V2Mo2O11 [P-1] by r2SCAN+U -> net magnetic moment μ 0.00 μB per atom
InNbO2F2 [Pca21] by r2SCAN+rVV10 -> net magnetic moment μ 0.00 μB per atom
In7Se2S7 [P-3m1] by r2SCAN+rVV10 -> net magnetic moment μ 0.00 μB per atom
Cs2AlBi2 [Pnma] by r2SCAN+rVV10 -> net magnetic moment μ 0.00 μB per atom
Ba3ScBi3 [C2/m] by r2SCANh -> net magnetic moment μ 0.00 μB per atom
Bi2FeScO6 [P21] by DFT (r2SCAN) -> net magnetic moment μ 0.00 μB per atom
CaC6 [P63/mmc] by DFT (r2SCAN) -> net magnetic moment μ 0.00 μB per atom
In4AsSe3 [Pm-3m] by DFT (r2SCAN) -> net magnetic moment μ 0.00 μB per atom
MgTiAs2O6 [P3m1] by DFT (r2SCAN) -> net magnetic moment μ 0.00 μB per atom
SnSb4As3 [Pm] by DFT (r2SCAN) -> net magnetic moment μ 0.00 μB per atom
Li3La3Te2O12 [Ia-3d] by hybrid DFT (HSE06) -> net magnetic moment μ 0.00 μB per atom
CaSm2Ni2 [R-3m] by DFT (r2SCAN) (remark: 4f moments left out; the magnetic order is undecided) -> net magnetic moment μ 0.03 μB per atom
ZnGe2O2N2 [R-3m] by HSE06+D3 -> net magnetic moment μ 0.00 μB per atom
CaHfNi2BiSb [P-4m2] by DFT (r2SCAN) -> net magnetic moment μ 0.00 μB per atom
GeOF2 [Pna21] by DFT (r2SCAN) -> net magnetic moment μ 0.00 μB per atom
Sr2CuAlO5 [Ima2] by DFT (r2SCAN) -> net magnetic moment μ 0.00 μB per atom